Relaxed structures from a DFT study of Si2Cl6 adsorbed on Si-terminated IrSi(011) (axes b < a < c) precovered with 19.1 Ir per nm²

They can include metastable forms and reference structures, such as a clean host or a free molecule. Learned potentials proposed many of the starting structures, and made any amorphous part.

A slab (Cl6Ir78Si50), relaxed in rev-vdW-DF2 with the first 48 atoms held:
134
Lattice="13.176 0 0 -5.5698 11.9409 0 0 0 30" pbc="T T F"
Si 6.923 2.416 6
Si -0.296 2.818 6
Si 2.237 5.401 6
Si 8.194 5.803 6
Si -2.449 8.386 6
Si 3.507 8.788 6
Si 6.04 11.371 6
Si -1.179 11.774 6
Ir 0.398 0.6 6.788
Ir 4.62 2.107 6.788
Ir 8.888 3.585 6.788
Ir -0.066 5.092 6.788
Ir 4.201 6.571 6.788
Ir 8.423 8.078 6.788
Ir -0.485 9.556 6.788
Ir 3.737 11.063 6.788
Ir 6.696 0.194 7.05
Ir 10.963 1.672 7.05
Ir 2.009 3.179 7.05
Ir 6.277 4.657 7.05
Ir -2.677 6.164 7.05
Ir 1.59 7.643 7.05
Ir 5.812 9.15 7.05
Ir -3.096 10.628 7.05
Si 2.703 0.961 7.837
Si 8.66 1.364 7.837
Si 11.193 3.947 7.837
Si 3.973 4.349 7.837
Si 6.506 6.932 7.837
Si -0.713 7.334 7.837
Si 1.82 9.917 7.837
Si 7.777 10.319 7.837
Si 12.434 0.724 8.916
Si 5.215 1.126 8.916
Si 7.747 3.709 8.916
Si 0.528 4.111 8.916
Si 3.061 6.694 8.916
Si 9.018 7.096 8.916
Si -1.625 9.68 8.916
Si 4.331 10.082 8.916
Ir 10.131 0.415 9.704
Ir 1.222 1.894 9.704
Ir 5.444 3.401 9.704
Ir 9.712 4.879 9.704
Ir 0.758 6.386 9.704
Ir 5.025 7.864 9.704
Ir -3.929 9.371 9.704
Ir 0.339 10.849 9.704
Ir 7.529 1.532 9.916
Ir 7.101 5.945 9.95
Ir -1.843 7.504 9.911
Ir -2.27 11.916 9.948
Ir -1.366 3.008 10.029
Ir 2.867 4.501 10.017
Ir 2.439 8.98 10.026
Ir 6.67 10.474 10.023
Si -1.23 5.34 10.723
Si 2.566 11.313 10.734
Si 3.53 2.25 10.823
Si 9.492 2.663 10.786
Si 4.869 5.621 10.811
Si 7.331 8.222 10.823
Si 0.121 8.637 10.774
Si -4.501 11.592 10.811
Si 0.125 2.017 11.815
Si 8.584 5.067 11.755
Si 1.347 5.375 11.816
Si 3.929 7.989 11.814
Si -0.775 11.047 11.761
Si 5.143 11.352 11.822
Si 6.076 2.595 11.864
Si -3.302 8.572 11.861
Ir 6.79 0.393 12.606
Ir 10.904 1.666 12.571
Ir -2.586 6.364 12.57
Ir 1.533 7.629 12.55
Ir 2.088 3.251 12.673
Ir -0.62 4.183 12.68
Ir 5.889 9.224 12.68
Ir 3.178 10.152 12.686
Ir 8.269 2.821 12.822
Ir 6.329 4.882 12.767
Ir 3.622 5.786 12.841
Ir -1.099 8.784 12.806
Ir -3.039 10.855 12.762
Ir 7.419 11.756 12.836
Ir 4.255 1.433 12.936
Ir 8.057 7.404 12.938
Si 8.902 0.61 13.698
Si -0.478 6.567 13.674
Si 4.403 3.648 13.789
Si 8.207 9.624 13.779
Si 2.051 1.025 13.887
Si 5.862 6.997 13.899
Si 10.61 3.635 13.97
Si 1.215 9.575 13.97
Ir 8.801 5.063 14.151
Ir -0.576 11.014 14.166
Ir -0.021 2.11 14.387
Ir 3.787 8.08 14.383
Ir 11.06 0.5 15.016
Ir 1.679 6.461 14.988
Ir -0.297 4.667 15.235
Ir -2.732 8.035 15.216
Ir 3.514 10.639 15.226
Ir 6.671 2.101 15.274
Ir 2.113 3.86 15.301
Ir 5.923 9.839 15.313
Ir 6.413 4.885 15.501
Ir -2.95 10.844 15.494
Ir 3.972 5.644 15.634
Ir -5.387 11.607 15.634
Ir 8.862 1.222 16.05
Ir -0.526 7.215 15.986
Ir 4.558 0.653 16.067
Ir 2.13 1.477 16.143
Ir 11.012 2.856 16.073
Ir 4.504 3.182 16.068
Ir 10.584 5.421 16.105
Ir 8.343 6.609 16.079
Ir 1.656 8.822 16.063
Ir 8.318 9.142 16.053
Ir 1.238 11.407 16.113
Ir 5.918 7.453 16.154
Ir 8.54 3.766 16.393
Ir -0.815 9.807 16.461
Cl 2.545 7.857 18.672
Cl -1.082 9.185 18.961
Cl 3.724 10.951 19.226
Cl 5.688 0.339 19.664
Si 2.475 9.499 19.922
Si 0.253 10.304 20.133
Cl 3.105 8.893 21.772
Cl -0.383 10.006 22.055

A slab (Cl6Ir78Si50), relaxed in rev-vdW-DF2 with the first 48 atoms held:
134
Lattice="13.176 0 0 -5.5698 11.9409 0 0 0 30" pbc="T T F"
Si 6.923 2.416 6
Si -0.296 2.818 6
Si 2.237 5.401 6
Si 8.194 5.803 6
Si -2.449 8.386 6
Si 3.507 8.788 6
Si 6.04 11.371 6
Si -1.179 11.774 6
Ir 0.398 0.6 6.788
Ir 4.62 2.107 6.788
Ir 8.888 3.585 6.788
Ir -0.066 5.092 6.788
Ir 4.201 6.571 6.788
Ir 8.423 8.078 6.788
Ir -0.485 9.556 6.788
Ir 3.737 11.063 6.788
Ir 6.696 0.194 7.05
Ir 10.963 1.672 7.05
Ir 2.009 3.179 7.05
Ir 6.277 4.657 7.05
Ir -2.677 6.164 7.05
Ir 1.59 7.643 7.05
Ir 5.812 9.15 7.05
Ir -3.096 10.628 7.05
Si 2.703 0.961 7.837
Si 8.66 1.364 7.837
Si 11.193 3.947 7.837
Si 3.973 4.349 7.837
Si 6.506 6.932 7.837
Si -0.713 7.334 7.837
Si 1.82 9.917 7.837
Si 7.777 10.319 7.837
Si 12.434 0.724 8.916
Si 5.215 1.126 8.916
Si 7.747 3.709 8.916
Si 0.528 4.111 8.916
Si 3.061 6.694 8.916
Si 9.018 7.096 8.916
Si -1.625 9.68 8.916
Si 4.331 10.082 8.916
Ir 10.131 0.415 9.704
Ir 1.222 1.894 9.704
Ir 5.444 3.401 9.704
Ir 9.712 4.879 9.704
Ir 0.758 6.386 9.704
Ir 5.025 7.864 9.704
Ir -3.929 9.371 9.704
Ir 0.339 10.849 9.704
Ir 7.535 1.53 9.911
Ir 7.105 5.956 9.943
Ir -1.851 7.498 9.912
Ir -1.365 3.006 10.024
Ir 2.867 4.512 10.001
Ir 2.435 8.965 10.021
Ir 6.667 10.466 10.048
Ir -2.265 11.919 9.977
Si -1.245 5.343 10.731
Si 2.595 11.284 10.697
Si 3.526 2.27 10.76
Si 9.497 2.671 10.756
Si 4.867 5.634 10.787
Si 0.104 8.625 10.793
Si -4.488 11.572 10.816
Si 7.322 8.22 10.857
Si 8.596 5.093 11.749
Si 0.095 1.989 11.807
Si 6.066 2.561 11.83
Si 1.336 5.365 11.802
Si 3.944 7.977 11.82
Si -0.811 10.981 11.786
Si 5.13 11.311 11.821
Si -3.316 8.565 11.881
Ir 6.746 0.328 12.483
Ir 10.888 1.637 12.536
Ir 2.077 3.204 12.598
Ir -2.584 6.389 12.621
Ir 1.53 7.617 12.552
Ir -0.619 4.174 12.672
Ir 6.321 4.843 12.683
Ir 3.147 10.133 12.693
Ir 8.27 2.779 12.758
Ir 3.595 5.764 12.807
Ir 5.862 9.216 12.757
Ir -3.057 10.82 12.827
Ir 7.398 11.726 12.808
Ir 4.229 1.385 12.858
Ir -1.08 8.801 12.879
Ir 8.025 7.372 12.976
Si 8.865 0.552 13.615
Si 4.379 3.604 13.744
Si -0.423 6.53 13.651
Si 2.019 1.022 13.834
Si 8.164 9.597 13.807
Si 1.158 9.588 13.936
Si 10.61 3.596 13.951
Si 5.845 6.884 13.96
Ir 8.788 4.98 14.136
Ir -0.594 11.093 14.264
Ir -0.083 2.07 14.387
Ir 3.771 8.056 14.382
Ir 10.952 0.489 14.987
Ir 6.245 1.618 15.019
Ir 1.736 6.393 14.996
Ir 2.084 3.823 15.207
Ir -0.305 4.635 15.24
Ir -2.76 8.048 15.215
Ir 3.427 10.639 15.254
Ir 6.44 4.244 15.372
Ir 5.806 9.793 15.411
Ir 4.141 5.51 15.507
Ir -3.026 10.784 15.571
Ir 7.678 11.549 15.563
Ir 8.644 1.37 15.831
Ir 4.309 2.943 16.032
Ir 8.203 6.572 15.953
Ir -0.515 7.156 15.959
Ir 1.606 8.79 16.022
Ir 2.007 1.425 16.093
Ir 10.948 2.845 16.052
Ir 10.581 5.512 16.062
Ir 8.248 9.118 16.082
Ir 5.86 7.385 16.2
Ir 1.197 11.342 16.277
Ir 4.372 0.402 16.384
Ir -0.86 9.658 16.427
Ir 8.615 3.957 16.542
Cl 11.438 1.755 18.732
Cl 8.487 3.421 19.039
Cl 0.217 4.96 19.115
Cl -2.643 6.718 19.414
Si 10.396 3.113 19.873
Si -1.56 5.132 20.103
Cl 10.034 2.275 21.702
Cl -1.195 5.39 22.101

A slab (Cl6Ir78Si50), relaxed in rev-vdW-DF2 with the first 48 atoms held:
134
Lattice="13.176 0 0 -5.5698 11.9409 0 0 0 30" pbc="T T F"
Si 6.923 2.416 6
Si -0.296 2.818 6
Si 2.237 5.401 6
Si 8.194 5.803 6
Si -2.449 8.386 6
Si 3.507 8.788 6
Si 6.04 11.371 6
Si -1.179 11.774 6
Ir 0.398 0.6 6.788
Ir 4.62 2.107 6.788
Ir 8.888 3.585 6.788
Ir -0.066 5.092 6.788
Ir 4.201 6.571 6.788
Ir 8.423 8.078 6.788
Ir -0.485 9.556 6.788
Ir 3.737 11.063 6.788
Ir 6.696 0.194 7.05
Ir 10.963 1.672 7.05
Ir 2.009 3.179 7.05
Ir 6.277 4.657 7.05
Ir -2.677 6.164 7.05
Ir 1.59 7.643 7.05
Ir 5.812 9.15 7.05
Ir -3.096 10.628 7.05
Si 2.703 0.961 7.837
Si 8.66 1.364 7.837
Si 11.193 3.947 7.837
Si 3.973 4.349 7.837
Si 6.506 6.932 7.837
Si -0.713 7.334 7.837
Si 1.82 9.917 7.837
Si 7.777 10.319 7.837
Si 12.434 0.724 8.916
Si 5.215 1.126 8.916
Si 7.747 3.709 8.916
Si 0.528 4.111 8.916
Si 3.061 6.694 8.916
Si 9.018 7.096 8.916
Si -1.625 9.68 8.916
Si 4.331 10.082 8.916
Ir 10.131 0.415 9.704
Ir 1.222 1.894 9.704
Ir 5.444 3.401 9.704
Ir 9.712 4.879 9.704
Ir 0.758 6.386 9.704
Ir 5.025 7.864 9.704
Ir -3.929 9.371 9.704
Ir 0.339 10.849 9.704
Ir 7.533 1.528 9.915
Ir 7.102 5.957 9.944
Ir -1.854 7.494 9.897
Ir -1.367 3.001 10.02
Ir 2.866 4.508 9.99
Ir 2.433 8.962 10.013
Ir -2.256 11.924 9.99
Ir 6.665 10.467 10.052
Si -1.236 5.337 10.709
Si 2.593 11.279 10.691
Si 3.524 2.273 10.754
Si 9.494 2.67 10.754
Si 4.855 5.636 10.784
Si 0.09 8.628 10.792
Si -4.483 11.571 10.81
Si 7.318 8.22 10.86
Si 8.565 5.076 11.736
Si 0.091 1.975 11.805
Si 6.055 2.533 11.827
Si 1.35 5.353 11.79
Si 3.944 7.97 11.819
Si -0.803 10.96 11.816
Si 5.117 11.304 11.822
Si -3.311 8.56 11.878
Ir 6.741 0.309 12.488
Ir 10.877 1.637 12.532
Ir 1.529 7.611 12.522
Ir 2.078 3.193 12.587
Ir -2.592 6.387 12.573
Ir -0.614 4.168 12.654
Ir 6.291 4.824 12.664
Ir 3.144 10.124 12.681
Ir 4.217 1.351 12.839
Ir 8.254 2.779 12.752
Ir 3.594 5.763 12.822
Ir 5.852 9.207 12.765
Ir -3.063 10.797 12.809
Ir 7.382 11.716 12.786
Ir -1.058 8.793 12.917
Ir 8.014 7.365 12.988
Si 8.851 0.553 13.618
Si -0.411 6.481 13.57
Si 4.356 3.57 13.745
Si 2.003 1.005 13.818
Si 8.142 9.6 13.805
Si 10.627 3.609 13.93
Si 5.836 6.863 13.981
Si 1.173 9.556 13.961
Ir 8.795 4.986 14.101
Ir -0.545 11.081 14.343
Ir -0.107 2.061 14.381
Ir 3.752 8.058 14.39
Ir 10.916 0.509 15.003
Ir 6.191 1.587 15.034
Ir 1.712 6.377 14.962
Ir -2.89 8.02 15.077
Ir 2.055 3.814 15.198
Ir -0.334 4.63 15.245
Ir 3.365 10.648 15.244
Ir 6.412 4.21 15.355
Ir 5.751 9.832 15.424
Ir 4.129 5.518 15.506
Ir 7.653 11.536 15.534
Ir -3.063 10.747 15.552
Ir 8.607 1.404 15.829
Ir -0.589 7.19 15.799
Ir 8.113 6.524 15.943
Ir 4.276 2.948 16.046
Ir 10.888 2.863 16.048
Ir 10.538 5.534 16.037
Ir 1.574 8.762 16.044
Ir 1.969 1.409 16.08
Ir 8.177 9.087 16.08
Ir 5.802 7.429 16.213
Ir 4.308 0.405 16.391
Ir 1.151 11.345 16.408
Ir 8.591 3.95 16.495
Ir -0.912 9.667 16.504
Cl 2.251 11.461 18.709
Cl 2.27 8.059 18.838
Cl -1.713 8.589 18.761
Si 1.611 9.771 19.764
Cl -1.417 11.724 20.028
Si -0.719 9.813 20.109
Cl 2.525 9.912 21.589
Cl -1.081 9.026 21.966

A slab (Cl6Ir78Si50), relaxed in rev-vdW-DF2 with the first 48 atoms held:
134
Lattice="13.176 0 0 -5.5698 11.9409 0 0 0 30" pbc="T T F"
Si 6.923 2.416 6
Si -0.296 2.818 6
Si 2.237 5.401 6
Si 8.194 5.803 6
Si -2.449 8.386 6
Si 3.507 8.788 6
Si 6.04 11.371 6
Si -1.179 11.774 6
Ir 0.398 0.6 6.788
Ir 4.62 2.107 6.788
Ir 8.888 3.585 6.788
Ir -0.066 5.092 6.788
Ir 4.201 6.571 6.788
Ir 8.423 8.078 6.788
Ir -0.485 9.556 6.788
Ir 3.737 11.063 6.788
Ir 6.696 0.194 7.05
Ir 10.963 1.672 7.05
Ir 2.009 3.179 7.05
Ir 6.277 4.657 7.05
Ir -2.677 6.164 7.05
Ir 1.59 7.643 7.05
Ir 5.812 9.15 7.05
Ir -3.096 10.628 7.05
Si 2.703 0.961 7.837
Si 8.66 1.364 7.837
Si 11.193 3.947 7.837
Si 3.973 4.349 7.837
Si 6.506 6.932 7.837
Si -0.713 7.334 7.837
Si 1.82 9.917 7.837
Si 7.777 10.319 7.837
Si 12.434 0.724 8.916
Si 5.215 1.126 8.916
Si 7.747 3.709 8.916
Si 0.528 4.111 8.916
Si 3.061 6.694 8.916
Si 9.018 7.096 8.916
Si -1.625 9.68 8.916
Si 4.331 10.082 8.916
Ir 10.131 0.415 9.704
Ir 1.222 1.894 9.704
Ir 5.444 3.401 9.704
Ir 9.712 4.879 9.704
Ir 0.758 6.386 9.704
Ir 5.025 7.864 9.704
Ir -3.929 9.371 9.704
Ir 0.339 10.849 9.704
Ir 7.534 1.53 9.91
Ir 7.106 5.957 9.943
Ir -1.851 7.498 9.912
Ir -1.366 3.005 10.022
Ir 2.867 4.513 10.006
Ir 2.433 8.964 10.022
Ir 6.667 10.467 10.048
Ir -2.265 11.919 9.976
Si -1.244 5.342 10.732
Si 2.594 11.284 10.697
Si 3.525 2.27 10.763
Si 9.496 2.671 10.755
Si 4.869 5.633 10.785
Si 0.104 8.624 10.797
Si -4.488 11.573 10.813
Si 7.323 8.22 10.852
Si 0.095 1.991 11.806
Si 6.067 2.563 11.831
Si 8.601 5.091 11.752
Si 1.328 5.364 11.806
Si 3.939 7.976 11.819
Si -0.808 10.983 11.786
Si 5.128 11.308 11.819
Si -3.313 8.564 11.88
Ir 6.749 0.332 12.483
Ir 10.887 1.631 12.533
Ir 2.074 3.206 12.605
Ir -2.581 6.385 12.621
Ir 1.526 7.613 12.558
Ir -0.627 4.172 12.676
Ir 6.326 4.846 12.68
Ir 3.147 10.132 12.693
Ir 8.274 2.784 12.759
Ir 3.594 5.761 12.801
Ir 5.863 9.213 12.751
Ir -3.054 10.823 12.821
Ir 7.397 11.725 12.805
Ir 4.231 1.388 12.86
Ir -1.083 8.802 12.881
Ir 8.029 7.372 12.966
Si 8.866 0.553 13.617
Si 4.38 3.606 13.746
Si -0.433 6.537 13.671
Si 2.022 1.02 13.833
Si 8.168 9.595 13.799
Si 5.844 6.89 13.941
Si 1.162 9.584 13.943
Si 10.595 3.579 13.952
Ir 8.793 4.987 14.148
Ir -0.588 11.092 14.262
Ir -0.079 2.069 14.381
Ir 3.77 8.053 14.38
Ir 10.96 0.484 14.988
Ir 6.249 1.618 15.019
Ir 1.735 6.392 15.001
Ir 2.082 3.821 15.215
Ir -0.308 4.634 15.239
Ir -2.737 8.045 15.244
Ir 3.434 10.635 15.253
Ir 6.441 4.25 15.357
Ir 5.812 9.781 15.408
Ir 4.135 5.502 15.502
Ir -3.018 10.779 15.563
Ir 7.684 11.545 15.555
Ir 8.653 1.363 15.834
Ir 4.312 2.939 16.034
Ir 8.231 6.579 15.965
Ir -0.505 7.144 15.993
Ir 1.614 8.786 16.028
Ir 2.013 1.422 16.091
Ir 10.959 2.838 16.054
Ir 10.585 5.49 16.088
Ir 8.257 9.122 16.073
Ir 5.874 7.364 16.184
Ir 1.202 11.338 16.272
Ir 4.378 0.398 16.382
Ir -0.854 9.653 16.429
Ir 8.607 3.95 16.549
Cl -0.722 2.175 18.494
Cl 7.959 3.548 18.953
Cl 9.147 0.406 19.365
Cl -1.729 5.147 19.723
Si 11.44 3.129 20.013
Si 9.233 2.311 20.083
Cl -0.826 2.67 21.788
Cl 8.512 2.395 21.995

A slab (Cl6Ir78Si50), relaxed in rev-vdW-DF2 with the first 48 atoms held:
134
Lattice="13.176 0 0 -5.5698 11.9409 0 0 0 30" pbc="T T F"
Si 6.923 2.416 6
Si -0.296 2.818 6
Si 2.237 5.401 6
Si 8.194 5.803 6
Si -2.449 8.386 6
Si 3.507 8.788 6
Si 6.04 11.371 6
Si -1.179 11.774 6
Ir 0.398 0.6 6.788
Ir 4.62 2.107 6.788
Ir 8.888 3.585 6.788
Ir -0.066 5.092 6.788
Ir 4.201 6.571 6.788
Ir 8.423 8.078 6.788
Ir -0.485 9.556 6.788
Ir 3.737 11.063 6.788
Ir 6.696 0.194 7.05
Ir 10.963 1.672 7.05
Ir 2.009 3.179 7.05
Ir 6.277 4.657 7.05
Ir -2.677 6.164 7.05
Ir 1.59 7.643 7.05
Ir 5.812 9.15 7.05
Ir -3.096 10.628 7.05
Si 2.703 0.961 7.837
Si 8.66 1.364 7.837
Si 11.193 3.947 7.837
Si 3.973 4.349 7.837
Si 6.506 6.932 7.837
Si -0.713 7.334 7.837
Si 1.82 9.917 7.837
Si 7.777 10.319 7.837
Si 12.434 0.724 8.916
Si 5.215 1.126 8.916
Si 7.747 3.709 8.916
Si 0.528 4.111 8.916
Si 3.061 6.694 8.916
Si 9.018 7.096 8.916
Si -1.625 9.68 8.916
Si 4.331 10.082 8.916
Ir 10.131 0.415 9.704
Ir 1.222 1.894 9.704
Ir 5.444 3.401 9.704
Ir 9.712 4.879 9.704
Ir 0.758 6.386 9.704
Ir 5.025 7.864 9.704
Ir -3.929 9.371 9.704
Ir 0.339 10.849 9.704
Ir 7.53 1.534 9.912
Ir 7.103 5.946 9.947
Ir -1.844 7.502 9.915
Ir -2.273 11.914 9.948
Ir -1.366 3.008 10.027
Ir 2.867 4.504 10.024
Ir 2.436 8.977 10.027
Ir 6.67 10.471 10.016
Si -1.238 5.34 10.736
Si 2.573 11.31 10.723
Si 3.528 2.25 10.82
Si 9.494 2.666 10.778
Si 4.873 5.622 10.806
Si 7.333 8.22 10.82
Si 0.118 8.633 10.785
Si -4.505 11.591 10.811
Si 0.12 2.017 11.813
Si 8.598 5.074 11.762
Si 1.331 5.376 11.822
Si 3.923 7.985 11.813
Si -0.79 11.036 11.754
Si 5.147 11.346 11.817
Si 6.07 2.597 11.861
Si -3.299 8.562 11.863
Ir 6.789 0.389 12.571
Ir 10.902 1.654 12.559
Ir -2.585 6.361 12.602
Ir 1.525 7.632 12.568
Ir 2.082 3.247 12.674
Ir -0.631 4.178 12.69
Ir 5.89 9.218 12.667
Ir 3.183 10.149 12.676
Ir 8.268 2.813 12.807
Ir 6.332 4.884 12.754
Ir 3.608 5.779 12.825
Ir -1.106 8.788 12.821
Ir -3.045 10.849 12.767
Ir 7.425 11.756 12.843
Ir 4.253 1.429 12.934
Ir 8.056 7.399 12.93
Si 8.887 0.603 13.692
Si -0.48 6.579 13.703
Si 4.403 3.651 13.769
Si 8.204 9.612 13.784
Si 2.053 1.024 13.888
Si 5.854 6.994 13.883
Si 10.586 3.592 13.988
Si 1.237 9.601 13.966
Ir -0.573 11.03 14.149
Ir 8.8 5.04 14.169
Ir -0.02 2.108 14.386
Ir 3.78 8.072 14.379
Ir 11.055 0.485 14.998
Ir 1.679 6.467 15.011
Ir 6.663 2.086 15.235
Ir -0.298 4.668 15.233
Ir 3.512 10.628 15.227
Ir 2.112 3.864 15.302
Ir -2.699 8.056 15.274
Ir 5.922 9.826 15.298
Ir 6.415 4.875 15.48
Ir -2.955 10.853 15.501
Ir 3.978 5.633 15.621
Ir -5.396 11.609 15.636
Ir 8.85 1.218 16.015
Ir 4.508 3.166 16.041
Ir 4.555 0.637 16.076
Ir 2.125 1.479 16.143
Ir 11.043 2.842 16.081
Ir 10.594 5.423 16.12
Ir 8.355 6.619 16.071
Ir -0.512 7.184 16.061
Ir 5.925 7.444 16.141
Ir 1.635 8.818 16.071
Ir 8.316 9.148 16.061
Ir 1.218 11.381 16.099
Ir -0.831 9.733 16.393
Ir 8.54 3.812 16.45
Cl -0.693 2.238 18.53
Cl 7.941 3.434 18.937
Cl 9.241 0.349 19.397
Cl -1.815 5.173 19.755
Si 11.417 3.153 20.042
Si 9.238 2.266 20.093
Cl -0.844 2.718 21.82
Cl 8.503 2.328 22.001

A slab (Ir78Si48), relaxed in rev-vdW-DF2 with the first 48 atoms held:
126
Lattice="13.176 0 0 -5.5698 11.9409 0 0 0 30" pbc="T T F"
Si 6.923 2.416 6
Si -0.296 2.818 6
Si 2.237 5.401 6
Si 8.194 5.803 6
Si -2.449 8.386 6
Si 3.507 8.788 6
Si 6.04 11.371 6
Si -1.179 11.774 6
Ir 0.398 0.6 6.788
Ir 4.62 2.107 6.788
Ir 8.888 3.585 6.788
Ir -0.066 5.092 6.788
Ir 4.201 6.571 6.788
Ir 8.423 8.078 6.788
Ir -0.485 9.556 6.788
Ir 3.737 11.063 6.788
Ir 6.696 0.194 7.05
Ir 10.963 1.672 7.05
Ir 2.009 3.179 7.05
Ir 6.277 4.657 7.05
Ir -2.677 6.164 7.05
Ir 1.59 7.643 7.05
Ir 5.812 9.15 7.05
Ir -3.096 10.628 7.05
Si 2.703 0.961 7.837
Si 8.66 1.364 7.837
Si 11.193 3.947 7.837
Si 3.973 4.349 7.837
Si 6.506 6.932 7.837
Si -0.713 7.334 7.837
Si 1.82 9.917 7.837
Si 7.777 10.319 7.837
Si 12.434 0.724 8.916
Si 5.215 1.126 8.916
Si 7.747 3.709 8.916
Si 0.528 4.111 8.916
Si 3.061 6.694 8.916
Si 9.018 7.096 8.916
Si -1.625 9.68 8.916
Si 4.331 10.082 8.916
Ir 10.131 0.415 9.704
Ir 1.222 1.894 9.704
Ir 5.444 3.401 9.704
Ir 9.712 4.879 9.704
Ir 0.758 6.386 9.704
Ir 5.025 7.864 9.704
Ir -3.929 9.371 9.704
Ir 0.339 10.849 9.704
Ir 7.535 1.529 9.912
Ir 7.105 5.955 9.941
Ir -1.85 7.498 9.909
Ir -1.365 3.004 10.024
Ir 2.866 4.511 9.998
Ir 2.434 8.964 10.021
Ir 6.665 10.466 10.05
Ir -2.264 11.917 9.975
Si -1.24 5.341 10.728
Si 2.595 11.283 10.7
Si 3.528 2.268 10.755
Si 9.498 2.668 10.756
Si 4.863 5.634 10.782
Si 0.105 8.624 10.792
Si -4.488 11.572 10.808
Si 7.322 8.216 10.855
Si 8.584 5.08 11.745
Si 0.093 1.982 11.808
Si 6.065 2.547 11.827
Si 1.335 5.362 11.8
Si 3.937 7.973 11.819
Si -0.809 10.977 11.785
Si 5.123 11.307 11.822
Si -3.318 8.558 11.878
Ir 6.75 0.322 12.49
Ir 10.883 1.634 12.54
Ir 2.084 3.196 12.586
Ir -2.579 6.381 12.605
Ir 1.526 7.611 12.554
Ir -0.608 4.17 12.667
Ir 6.309 4.834 12.671
Ir 3.151 10.129 12.694
Ir 8.264 2.78 12.755
Ir 3.594 5.761 12.804
Ir 5.86 9.203 12.752
Ir -3.059 10.814 12.817
Ir 7.392 11.717 12.794
Ir 4.23 1.374 12.852
Ir -1.086 8.793 12.872
Ir 8.026 7.363 12.976
Si 8.859 0.554 13.634
Si 4.375 3.595 13.74
Si -0.435 6.524 13.664
Si 2.007 1.02 13.812
Si 8.162 9.593 13.8
Si 10.634 3.599 13.947
Si 5.838 6.877 13.947
Si 1.161 9.58 13.94
Ir 8.805 4.979 14.117
Ir -0.598 11.076 14.26
Ir -0.103 2.057 14.39
Ir 3.756 8.046 14.384
Ir 10.934 0.489 15.004
Ir 6.235 1.603 15.025
Ir 1.716 6.38 14.995
Ir 2.065 3.806 15.193
Ir -2.772 8.025 15.222
Ir -0.325 4.617 15.251
Ir 3.41 10.627 15.26
Ir 6.427 4.234 15.375
Ir 5.788 9.78 15.402
Ir 4.121 5.495 15.5
Ir 7.664 11.527 15.542
Ir -3.041 10.76 15.557
Ir 8.621 1.357 15.869
Ir 4.292 2.93 16.021
Ir 8.186 6.533 15.956
Ir -0.535 7.133 15.979
Ir 1.588 8.774 16.026
Ir 1.991 1.406 16.072
Ir 10.898 2.83 16.06
Ir 10.559 5.48 16.078
Ir 8.229 9.091 16.068
Ir 5.845 7.37 16.184
Ir 1.178 11.324 16.284
Ir 4.354 0.384 16.371
Ir -0.878 9.64 16.424
Ir 8.598 3.922 16.508
